First-principles data

Q: What does DD-RSH-CAM give for MgCaSi2P4 (I-4)?
A: The calculated band gap is 1.94 eV.